Q: What does TPSS give for hexagonal LiRh in P-6m2, #187 (remark: doubtful)?
A: The near-Fermi-level density of states (DOS, window half-width ≈ 0.4 eV) is 0.653 states/eV per atom.

Task: estimate the DFT-PBEsol result for neutral V_Rh in B2 ScRh (Rh-rich environment, 32 atoms per supercell).
Answer: formation energy 2.44 eV

Q: What does DFT-PBEsol give for a film, in (101) orientation, of Th2Ag (roughly 9 angstroms thick)?
A: The lattice parameter along the a axis is 6.022 Å, the cell length b is 6.022 Å, the average nearest-neighbour interatomic distance is 3.038 Å and the thickness t measured between outermost atomic centres is 7.191 Å.

Q: What does DFT-PBEsol give for rock-salt silicon carbide?
A: The lattice parameter along the a axis is 4.037 Å.

Q: What does DFT-PBEsol give for the (11-20) surface plane of trigonal In2AlAs2Sb in P3m1, #156 (6.5 Å thick)?
A: The electron affinity χ is 4.71 eV.

Q: What does DFT-PBEsol give for the (11-20) surface of In2GaAs3 in P3m1 (4.2 Å film)?
A: The average nearest-neighbour interatomic distance is 2.497 Å, the separation of the film's two opposite outermost atomic planes is 2.804 Å and the minimum interatomic distance is 2.398 Å.

Task: estimate the SevenNet-0 (machine-learned potential) result for tetragonal Na8IrPtO8 in P4/m, #83.
Answer: Hill-averaged shear modulus GH 11.24 GPa, modulus of elasticity (Hill average) 29.76 GPa, Γ-point frequency of the computational cell's topmost phonon branch 655.2 1/cm and energy of mixing ΔE_mix (reference states: Na4IrO4 and Na4PtO4, both in space group I4/m) -3.406 meV atom⁻¹

Task: estimate the DFT-PBE result for a sheet of HfSnSe4 in C2/m (2 layers).
Answer: calculated energy band gap 0.00 eV

Task: estimate the DFT-PBE result for Ga_Pt in rhombohedral PtTe in R-3m, #166 (substituted fraction x = 1/14).
Answer: near-Fermi-level density of states (DOS, window half-width ≈ 0.4 eV) 0.471 states/eV per atom

Task: estimate the HSE06@PBE result for monoclinic gallium(III) sulfide.
Answer: calculated energy band gap 2.77 eV
As measured, it has a band gap of 2.8 eV.

Q: What does DFT-HSE06 give for a sheet of BiSbSTe2?
A: The calculated max. energy gap near EF is 1.187 eV and the calculated HOMO-LUMO energy gap ΔEHL is 1.187 eV.

Q: What does DFT (LDA) give for a free-standing 2D crystal of CdI2-type hafnium diselenide (3-layer slab)?
A: The ionisation energy is 5.53 eV.

Task: estimate the PBE+D3(BJ) result for Br substituting for Se in Cu3SbSe4 in I-42m (1 in 16).
Answer: near-Fermi-level density of states (DOS, window half-width ≈ 0.4 eV) 0.453 states/eV per atom

Q: What does DFT-HSE06 give for neutral V_Si in stishovite (silica) (48-atom supercell) (remark: doubtful: differences from other cells or methods may come from unequal k-meshes, smearings or other settings)?
A: The net spin magnetic moment per cell is 4 μ_B and the maximum spin magnetic moment on a single atom is 0.435 μ_B.

Q: What does DFT-PBE give for the (0 1 0) surface plane of monoclinic SnGeO4 in P2_1/c, #14 (7.0 Å thick)?
A: The electron affinity χ is 6.35 eV.

Task: estimate the revPBE+D3(BJ) result for the (11-20) surface plane of rhombohedral NaBiS2 (sodium bismuth sulfide) in R-3m, #166 (4.1 Å thick).
Answer: ionisation energy 4.77 eV

Q: What does DFT (LDA) give for the (0 1 0) surface plane of FeB-type titanium monosilicide in Pnma, #62 (3.6 Å thick)?
A: The near-Fermi-level density of states (DOS, window half-width ≈ 0.2 eV) is 0.907 states/eV per atom.

Q: What does DFT-r2SCAN give for orthorhombic HfC (hafnium carbide) in Immm, #71?
A: The near-Fermi-level density of states (DOS, window half-width ≈ 0.4 eV) is 0.125 states/eV per atom.

Q: What does DFT-PBEsol give for the (11-20) surface plane of hexagonal CoCu in P-6m2, #187 (8.6 Å thick)?
A: The work function φ is 4.58 eV.

Task: estimate the GFN1-xTB (tight binding) result for tetragonal SiC3 in P-4m2, #115.
Answer: average volume per atom 8.2 Å3/atom

Task: estimate the SevenNet-0 (machine-learned potential) result for the (100) surface of Nb2AsP in Imm2 (5.0 Å film).
Answer: surface energy per unit area 1.94 J/m2

Q: What does DFT-PBEsol give for a film, in (100) orientation, of TaPO5 (~10 Å thick, indexed on the ordered crystal's axes, outermost O replaced by S)?
A: The calculated Eg (direct) is 1.461 eV.

Q: What does DFT-PBEsol give for Sn_Sb in a sheet of MnSb2F12 (25% Sn doping) (remark: doubtful)?
A: The electron affinity χ is 8.58 eV.

Task: estimate the DFT-PBEsol result for a film, in (001) orientation, of LuS (lutetium monosulfide) (t ≈ 11 Å, outermost Lu atoms replaced with Y).
Answer: average nearest-neighbour interatomic distance 2.670 Å, thickness t measured between outermost atomic centres 8.523 Å and distance from a substituted site to the nearest host atom in the film 2.664 Å

Q: What does DFT-r2SCAN give for the (111) surface of Ti3Ag in Pm-3m (11.7 Å film)?
A: The surface energy per unit area is 1.85 J/m2.

Task: estimate the DFT-PBEsol result for the (0 1 0) surface plane of orthorhombic WMo2 in Fmmm, #69 (8.9 Å thick).
Answer: average nearest-neighbour interatomic distance 2.656 Å, separation of the film's two opposite outermost atomic planes 6.538 Å and minimum interatomic distance 2.651 Å

Task: estimate the DFT (LDA) result for neutral V_O (6-fold site) in orthorhombic BaPbZr2O6 in Amm2, #38 (30-atom supercell).
Answer: calculated max. energy gap near EF 2.814 eV

Q: What does MACE-MPA-0 (machine-learned potential) give for tetragonal Zr2HfGeO8 in I-4, #82?
A: The energy of mixing ΔE_mix (reference states: ZrGeO4 and ZrHfO4, both in space group I41/a) is -8.017 meV atom⁻¹.

Task: estimate the CHGNet 0.3.0 (machine-learned potential) result for Fe3Ni3O8 in R-3m.
Answer: bulk elastic modulus 93 GPa

Task: estimate the r2SCAN+D3(BJ) result for a sheet of Bi3SbS2TeSe3 in Cm (1 layer) (remark: doubtful).
Answer: electron affinity χ 5.05 eV

Q: What does PET-OMat-S (machine-learned potential) give for the (11-20) surface plane of theta-tantalum nitride (7.4 Å thick)?
A: The surface energy per unit area is 2.61 J/m2.

Q: What does r2SCAN+D3(BJ) give for Te_Br (site 3 of 3) in monoclinic NbBr4 (niobium tetrabromide) in C2/m, #12 (12.5% Te doping)?
A: The net spin magnetic moment per cell is 1 μ_B and the maximum spin magnetic moment on a single atom is 0.417 μ_B.